1. vanadium pentoxide in C2/m, temperature: 100: Boltzmann equation in r²SCAN+U mean phonon Γ/ω at 100 K (r2SCAN+U BTE) 2.67 %, proportion of κ_lat due to intermode phonon tunnelling at 100 K (Boltzmann transport, r²SCAN+U) 4.21 %